wurtzite ZnO (space group P63mc), interstitial B, with the pure elements as reservoirs by r2SCAN with HSE06 band edges (remark: a lower state may be missing; an unsure finite-size correction; not checked against measurements) => E_form (E_F at midgap) -1.11 eV, energetically most favorable charge state, Fermi level halfway between VBM and CBM 3 e
interstitial O in a stack of amorphous HfO2 between W(110) electrodes with 6.2 more O per nm², 1.3 Å from the electrode's outer plane at interface 1, 8.8×10¹³ per cm² by LAK (remark: one site in one model; includes a wider rearrangement of the stack; not checked against measurements) => ΔE_f at the gate-electrode Fermi level, O2 molecules as reference -3.88 eV
CuAu-ordered GaAlAs2 (space group P-4m2), Gd on Al's site, an ordered alloy by r²SCAN => Q_Bader(Gd), q = 0 1.66 e
bixbyite indium oxide (space group Ia-3), complex of interstitial fluorine and interstitial hydrogen, charge +1, spin 1/2, about C1 symmetry, nucleus: In with 6 O at 2.08 to 2.27 Å, 2.27 Å from the atom with the most spin by HSE06 (remark: the defect's images may have set the spin's place; the isotropic part lacks core polarization) => ¹¹⁵In isotropic hyperfine constant -181 MHz, ¹¹⁵In anisotropic HF coupling A_aniso (A∥ = A_iso + 2A_aniso) -5.67 MHz
formation of the CH3CFCH3⁺/H⁻ ion pair in electron collisions with free CH3CHFCH3 molecules, parent molecule: 2-fluoropropane by ωB97M-V//ωB97X-D3(BJ) (remark: not checked against measurements) => 0 K thermochemical limit for the reaction 10.33 eV
Ge (germanium) (space group Fd-3m), ordered substitutional alloy with Si occupying 1/2 of the Ge sites, neutral GeSi cell of symmetry F-43m by RPBE => mean lattice parameter ⟨a⟩ (host-cell basis) 5.639 angstrom
*MoCl5 + *SiCl3 → *MoCl4 + *SiCl4 on Si-terminated tetragonal-phase MoSi2(112) by harmonic transition-state theory on RPBE//rev-vdW-DF2 (remark: a lower path, on which other bonds change too, may exist; further bonds break past the saddle) => log10(k_f/s⁻¹) at 200 °C, per site at unit coverages -6.1, log10(k_f/s⁻¹) at 300 °C, per site at unit coverages -2.8, log10(k_f/s⁻¹) at 400 °C, per site at unit coverages -0.5, log₁₀(k_−1/s⁻¹), reverse step, per site with θ = 1 for each reacting adsorbate, T = 300 °C 1.8
Ni(CH2CHCH2)(CH2CHCH) adsorbed on the Ni (111) facet by r2SCAN+rVV10//rev-vdW-DF2 (remark: the same calculation in rev-vdW-DF2 missed its lab check) => formation energy (reference species: Ni(s), CH4(g), H2(g)) 5.80 eV
Rb4Au7Sn2 (space group R-3m), r2SCAN structure by r²SCAN => ρ₀λ product along a (constant mean free path approximation) 56.3 ×10⁻¹⁶ Ω m², c-axis ρ₀λ figure of merit in the constant-mean-free-path approximation 33.7 ×10⁻¹⁶ Ω m², ρ_0λ from the directionally averaged conductivity in the constant-mean-free-path approximation 46.0 ×10⁻¹⁶ Ω m²
amorphous In-Ga-Zn-O (In:Ga:Zn = 2:1:1), In atom (with a share of the trapped electrons; neighbours O at 2.11, 2.17, 2.28, 2.40 and 2.44 Å; nearest metal Zn at 2.81 Å; 2.78 Å from the defect) at interstitial H (charge -1; as a hydroxyl; nearest metals Ga at 2.3 Å, Zn at 2.5 Å, In at 2.7 Å, In at 2.8 Å and Zn at 2.8 Å) by r²SCAN (remark: not checked against measurements; a learned potential made the glass; it may ionize in a larger cell; metals trap two of the electrons, and in HSE06 such forms are almost never as stable as charge +1; includes a lasting rearrangement of the glass; without the cell's charged background, about 0.2 eV higher per unit of positive charge; with the core hole its sign may differ) => initial-state indium 1s core-electron binding energy minus its mean value in the film without defects 0.61 eV, initial-state In 1s core-level shift (CLS) from the same atom's binding energy in the pristine structure 0.56 eV
the reaction Ni(iPr-amd)2* → Ni(CH3CH(CH3)NC(CH2)NCH(CH3)CH3)(iPr-amd)* + H* on Ni/Si-terminated NiSi(111), iPr-amd: N,N'-diisopropylacetamidinate by r2SCAN+rVV10//rev-vdW-DF2 (remark: the same calculation in rev-vdW-DF2 missed its lab check) => activation energy (E_a) relative to the adsorbed reactant state 1.20 eV, E_a,app (from the gas-phase reactant) -2.68 eV
InGaZnO4 in the amorphous phase, O atom (bonded to 2 In and 2 Zn; 2.89 Å from the defect) at interstitial H (charge -1; as H on metal; nearest metals Zn at 1.8 Å, In at 1.8 Å, In at 2.6 Å, In at 3.2 Å and Ga at 3.3 Å) by HSE06 on r2SCAN geometries (remark: such values missed their lab check; a learned potential made the glass; usually not the lowest form at this charge; includes a lasting rearrangement of the glass; the sign means little, as η is near 1) => NQCC C_Q for ¹⁷O 3.72 MHz
gas-phase reaction BiH2(NHMe) → BiH + MeNH2 by ωB97M(2)//PBE0-D3(BJ) (remark: not checked against measurements; the products need a change of spin) => enthalpy of activation at 298 K (one step) 147.2 kJ/mol
wurtzite AlN with B on 8.33% of the cation sites, with the dopants confined to every second basal plane, stress-free, Al44B4N48 cell by r2SCAN+rVV10 => mean q_B(Al) 2.50 e, mean q_B(B) 2.19 e, mean q_B(N) -2.47 e
monoclinic HfO2, space group P21/c, doped with lanthanum (6.25% of cation sites) and containing 1.56% compensating oxygen vacancies, stress-free, one quasi-random Hf30La2O63 cell by GGA-PBEsol => average clamped static dielectric constant 19.0, minimum principal value of the static relative permittivity tensor at fixed strain 15.9, median principal value of the static relative permittivity tensor, constant strain 19.9, highest principal static relative permittivity at constant strain 21.3
CC(C)O* dissociation into CCO* and C* on Mo(321) by harmonic transition-state theory on rev-vdW-DF2 (remark: this method missed its lab check on barriers) => log10 k_fwd (s⁻¹) at 200 °C 3.2, log10 k_fwd (s⁻¹) at 300 °C 5.0, log10 k_fwd (s⁻¹) at 400 °C 6.3, log₁₀(k_−1/s⁻¹), reverse step, per site with θ = 1 for each reacting adsorbate, T = 300 °C 1.9
amorphous In-Ga-O with In:Ga = 1:5, O atom (bonded to 1 In and 2 Ga; 3.35 Å from the defect) at an O vacancy holding one H (charge +1; as H on metal; the missing O was bonded to 1 In and 2 Ga; nearest metals Ga at 1.8 Å, In at 2.2 Å, Ga at 2.3 Å, Ga at 3.4 Å and Ga at 3.7 Å) by r²SCAN (remark: such values missed their lab check; a learned potential made the glass) => NQCC C_Q for ¹⁷O 5.58 MHz, quadrupolar asymmetry parameter η_Q 0.12
gaseous WO2I, name: iododioxotungsten by ωB97M-V//ωB97X-D3(BJ) (remark: not checked against measurements) => vertical ionization energy 9.66 eV, IE_ad 9.23 eV
electron-impact dissociative attachment of NbF5 gas forming NbF4 and F⁻ by r2SCAN-D4//ωB97X-D3(BJ) (remark: not checked against measurements) => 0 K thermochemical limit for the reaction 2.23 eV
SiO2/Si(110) interface, Si dangling bond (backed by three Si, a centre of the Pb family) near the interface, 0.7 Å into the Si from interface 2, total charge 0, reaction: Si• + H2 → Si-H + H by RPBE (remark: one path at one site in one model; the released atom ends up bonded, not free; the same calculation in HSE06 missed its lab check) => E_TS − E_IS 0.90 eV, barrier height for the reverse reaction 0.69 eV, reaction energy 0.20 eV
adsorbed CH3O on Ir(111) with preadsorbed Cl at 7.8 atoms/nm², 1.03 nm² cell by rev-vdW-DF2 (remark: the layer rearranges into a higher form than its reference, and a lower one may exist; the search may have missed a lower arrangement of the layer) => q_ads (Bader) -0.35 e, ΔΦ_ads -0.29 eV, wavenumber of the stiffest harmonic adsorbate mode 3029 cm-1
(001) slab of HfO2 in the monoclinic P21/c phase between shorted Mo(110) capacitor plates, 8 cation planes thick, clamped to the polar phase's lattice, twofold axis a along the polar phase's long axis, bcc Mo strained to fit the film, abrupt single-domain model, planes counted from an interface, mean of both sides by r2SCAN+rVV10 (remark: not checked against measurements) => average cation Bader charge in cation layer 1 2.41 e, average cation Bader charge in cation layer 2 2.64 e, average cation Bader charge in cation layer 3 2.64 e, average cation Bader charge in cation layer 4 2.64 e
amorphous Ga-Zn-O with Ga:Zn = 5:1, Ga atom (bonded to 4 O; 2.48 Å from the defect) at interstitial H (charge +1; as a hydroxyl; nearest metals Ga at 2.5 Å, Zn at 2.6 Å, Ga at 2.8 Å, Ga at 3.4 Å and Zn at 3.5 Å) by LAK on r2SCAN geometries (remark: such values missed their lab check; a learned potential made the glass; includes a lasting rearrangement of the glass) => ⁷¹Ga quadrupolar coupling constant C_Q -16.5 MHz
electron-induced loss of a singly charged chlorine cation from gas-phase CF2ClCF2Cl leaving neutral CF2ClCF2 and 2 free electrons, parent molecule: 1,2-dichlorotetrafluoroethane by r2SCAN-D4//ωB97X-D3(BJ) => 0 K thermochemical limit for the reaction 16.46 eV